Q: What does PBEsol give for Al4P2AsSb (No. 25)?
A: The bulk modulus B_0 is 73 GPa.

Task: estimate the EAM (force field) result for Ag2Cu5 (I4/mmm).
Answer: bulk modulus B_0 114 GPa

Q: What does PBEsol give for Y2NS (No. 160)?
A: The bulk modulus B_0 is 126 GPa.

Task: estimate the HSE06 result for Al3CuRu2 (No. 123).
Answer: bulk modulus B_0 179 GPa

Q: What does r²SCAN give for AgPdYMg (No. 216)?
A: The bulk modulus B_0 is 83 GPa.

Task: estimate the SevenNet-0+D3(BJ) (machine-learned potential) result for Y2AsPSe8 (C2) (remark: doubtful: it relaxed to a cell whose proportions differ from the given one's by over 8%).
Answer: bulk modulus B_0 36 GPa

Q: What does PBEsol give for CdSnBiSb (I212121)?
A: The bulk modulus B_0 is 39 GPa.

Q: What does PBEsol give for hafnium(IV) oxide (No. 12) (remark: doubtful: two programs disagree under PBEsol)?
A: The bulk modulus B_0 is 185 GPa.
As measured, HfO2 (PbCl2 type, Pnma) has a bulk modulus of 340 GPa.

Q: What does PBEsol give for Ag2InBSe4 (I-4)?
A: The bulk modulus B_0 is 66 GPa.

Q: What does SevenNet-l3i5 (machine-learned potential) give for AlCuNi2 (No. 123)?
A: The bulk modulus B_0 is 176 GPa.

Q: What does PBEsol give for CdLaHg4 (No. 123)?
A: The bulk modulus B_0 is 57 GPa.

Task: estimate the PET-OMAD-S (machine-learned potential) result for Al3ScB8 (No. 191).
Answer: bulk modulus B_0 181 GPa